First-principles data

* A15 triniobium aluminide: HISS mean atomic volume 17 Å³/atom
* GeSe2 (P3121): HSE06 mean atomic volume 28 Å³/atom
* Y2SrF8 (C2/m): PET-MAD-S 1.6 (machine-learned potential) mean atomic volume 13 Å³/atom
* Al3V2 (P4_132): PBEsol mean atomic volume 15 Å³/atom